Calculated properties

| crystal | system | functional | remark | result |
|---|---|---|---|---|
| antipolar orthorhombic (Pbca) ZrO2 with Y on 12.5% of the cation sites and compensating vacancies on 3.12% of the O sites, with the dopants clustered on neighbouring sites | stress-free, Zr28Y4O62 cell | r²SCAN+rVV10 | - | crystal volume per cation-sublattice site 34.41 Å^3 |
| antipolar orthorhombic (Pbca) HfO2 with In on 12.5% of the cation sites and Nb on 12.5% of the cation sites | stress-free, one quasi-random Hf24In4Nb4O64 cell | r²SCAN+rVV10 | - | crystal volume per cation-sublattice site 32.80 Å^3 |
| polar Pca2₁ phase of HfO2 with 6.25 cat.% Ca and 6.25 cat.% Mo | stress-free, one quasi-random Hf28Ca2Mo2O64 cell | r²SCAN+rVV10 | - | crystal volume per cation-sublattice site 33.28 Å^3; average polar distortion amplitude per anion, measured from the fluorite positions 0.280 Å |
| polar Pca2₁ phase of ZrO2 with 3.12 cat.% Ba and compensating vacancies on 1.56% of O sites | (001) film at -2% biaxial strain, one quasi-random Zr31BaO63 cell, lowest unconstrained path found for polarization reversal in 32 formula units | r²SCAN+rVV10 | - | volume per cation site (TS) 33.36 Å^3; calculated E_gap (at the transition state) 4.24 eV |
| polar Pca2₁ phase of ZrO2 with 3.12 cat.% Ni and compensating vacancies on 1.56% of O sites | stress-free, one quasi-random Zr31NiO63 cell, uniform polarization reversal through the tetragonal structure | r²SCAN+rVV10 | - | volume per cation site (TS) 33.89 Å^3; calculated E_gap (at the transition state) 2.31 eV |
| polar orthorhombic (Pca21) ZrO2 with Y on 6.25% of the cation sites and F on 3.12% of the anion sites | stress-free, one quasi-random Zr30Y2O62F2 cell, lowest unconstrained path found for polarization reversal in 32 formula units | r²SCAN+rVV10 | - | volume per cation site (TS) 34.32 Å^3; calculated E_gap (at the transition state) 4.62 eV |
| layered hexagonal (held flat) GaN with Sc on 33.3% of the cation sites | clamped to the wurtzite phase's (0001) plane at +2% biaxial strain, one quasi-random Ga32Sc16N48 cell | r²SCAN+rVV10 | - | crystal volume per cation-sublattice site 22.99 Å^3; c/a lattice parameter ratio 1.393; average in-plane stress (positive = tensile, negative = compressive) -10.2 GPa |
| Ge-doped tetragonal Hf0.5Zr0.5O2 (P42/nmc) with 18.8% of the cation sites substituted | stress-free, one quasi-random Hf13Zr13Ge6O64 cell | r²SCAN+rVV10 | the tetragonal cell is distorted, and is tetragonal only on average | crystal volume per cation-sublattice site 33.01 Å^3 |
| Sc-doped, O-deficient tetragonal ZrO2 (P42/nmc) with Sc on 6.25% of cation sites and compensating vacancies on 1.56% of O sites | clamped to the polar phase's (001) plane at -1% biaxial strain, in its own lowest orientation, one quasi-random Zr30Sc2O63 cell | r²SCAN+rVV10 | - | crystal volume per cation-sublattice site 33.22 Å^3; average in-plane stress (positive = tensile, negative = compressive) -2.3 GPa |
| wurtzite Al0.75Sc0.25N with 16.7% La on the cation sublattice | (0001) film at +2% biaxial strain, one quasi-random Al28Sc12La8N48 cell, lowest unconstrained path found for polarization reversal in 48 formula units | r²SCAN+rVV10 | - | volume per cation site (TS) 26.23 Å^3; axial ratio c/a of the saddle-point configuration 1.500; calculated E_gap (at the transition state) 2.52 eV |
| polar orthorhombic (Pca21) HfO2 with N on 6.25% of the anion sites and compensating vacancies on 3.12% of the O sites | stress-free, Hf32O58N4 cell, uniform polarization reversal with oxygen crossing the cation planes, through Pbcm | r²SCAN+rVV10 | - | volume per cation site (TS) 32.83 Å^3; calculated E_gap (at the transition state) 3.44 eV |
| polar orthorhombic (Pca21) ZrO2 with La on 6.25% of the cation sites, Ce on 3.12% of the cation sites and compensating vacancies on 1.56% of the O sites | stress-free, one quasi-random Zr29La2CeO63 cell, lowest unconstrained path found for polarization reversal in 32 formula units | r²SCAN+rVV10 | the saddle is unconfirmed | volume per cation site (TS) 34.79 Å^3; calculated E_gap (at the transition state) 2.53 eV |
| wurtzite AlN with 8.33% Sc on the cation sublattice | stress-free, one quasi-random Al44Sc4N48 cell, uniform polarization reversal through the layered hexagonal structure | r²SCAN+rVV10 | - | volume per cation site (TS) 20.20 Å^3; axial ratio c/a of the saddle-point configuration 1.303; calculated E_gap (at the transition state) 3.24 eV |
| polar orthorhombic (Pca21) ZrO2 with Ta on 3.12% of the cation sites and N on 1.56% of the anion sites | stress-free, one quasi-random Zr31TaO63N cell, uniform polarization reversal with the polar and spacer layers swapping roles | r²SCAN+rVV10 | the band's highest image may be no saddle; another path to the same state is lower | volume per cation site (TS) 36.63 Å^3; calculated E_gap (at the transition state) 4.29 eV |
| zinc blende Al0.75Sc0.25N with Zr on 12.5% of the cation sites and compensating vacancies on 4.17% of the cation sites | stress-free, one quasi-random Al28Sc12Zr6N48 cell | r²SCAN+rVV10 | - | crystal volume per cation-sublattice site 24.08 Å^3 |
| rock salt AlN with Ge on 18.8% of the cation sites and compensating vacancies on 6.25% of the cation sites | stress-free, one quasi-random Al36Ge9N48 cell | r²SCAN+rVV10 | - | crystal volume per cation-sublattice site 16.75 Å^3 |
| wurtzite GaN with 50% Gd on the cation sublattice | stress-free, one quasi-random Ga24Gd24N48 cell | r²SCAN+rVV10 | - | crystal volume per cation-sublattice site 29.38 Å^3; c/a lattice parameter ratio 1.478; internal parameter u averaged over the cell 0.4039 |
| wurtzite AlN with B on 8.33% of the cation sites | stress-free, one quasi-random Al44B4N48 cell, uniform polarization reversal through the layered hexagonal structure | r²SCAN+rVV10 | - | volume per cation site (TS) 19.03 Å^3; axial ratio c/a of the saddle-point configuration 1.338; calculated E_gap (at the transition state) 3.68 eV |
| polar Pca2₁ phase of ZrO2 with 3.12 cat.% Mg and compensating vacancies on 1.56% of O sites | (001) film at 0% biaxial strain, one quasi-random Zr31MgO63 cell | r²SCAN+rVV10 | - | crystal volume per cation-sublattice site 33.89 Å^3; average polar distortion amplitude per anion, measured from the fluorite positions 0.273 Å; average in-plane stress (positive = tensile, negative = compressive) 0.0 GPa |
| w-AlN with 8.33% B on the cation sublattice, ordered as complete columns parallel to c | stress-free, Al44B4N48 cell, uniform polarization reversal through the layered hexagonal structure | r²SCAN+rVV10 | - | volume per cation site (TS) 18.82 Å^3; axial ratio c/a of the saddle-point configuration 1.304; calculated E_gap (at the transition state) 3.40 eV |
| rock-salt GaN doped with 45.8 at.% Sc (cation basis) | stress-free, one quasi-random Ga26Sc22N48 cell | r²SCAN+rVV10 | - | crystal volume per cation-sublattice site 20.60 Å^3 |
| wurtzite AlN alloyed with Zn at 8.33% of the metal sites and O at 8.33% of the non-metal sites | stress-free, one quasi-random Al44Zn4N44O4 cell, uniform polarization reversal through the layered hexagonal structure | r²SCAN+rVV10 | - | volume per cation site (TS) 19.73 Å^3; axial ratio c/a of the saddle-point configuration 1.286; calculated E_gap (at the transition state) 3.52 eV |
| monoclinic (P21/c) HfO2 with Al on 6.25% of the cation sites and compensating vacancies on 1.56% of the O sites | clamped to the polar phase's (001) plane at +3% biaxial strain, in its own lowest orientation, one quasi-random Hf30Al2O63 cell | r²SCAN+rVV10 | - | crystal volume per cation-sublattice site 34.58 Å^3; average in-plane stress (positive = tensile, negative = compressive) 4.3 GPa |
| wurtzite Zn0.67Mg0.33O doped with Y (8.33% of cation sites), charge-compensated by cation vacancies (4.17% of cation sites) | stress-free, one quasi-random Zn26Mg16Y4O48 cell, lowest unconstrained path found for polarization reversal in 48 formula units | r²SCAN+rVV10 | - | volume per cation site (TS) 23.10 Å^3; axial ratio c/a of the saddle-point configuration 1.302; calculated E_gap (at the transition state) 1.92 eV |